2×1-reconstructed clean Si(001), reaction PH3(g) → PH2* + H* (dissociative adsorption) at the two atoms of one dimer (bare Si and bare Si), 2.36 nm² slab cell by RPBE//r2SCAN+rVV10 (remark: r2SCAN+rVV10 missed its lab check on barriers) → ΔE‡ (from the adsorbed state) 0.67 eV, relative energy of the transition state (zero = separated reactants) -0.04 eV, reverse activation energy 1.70 eV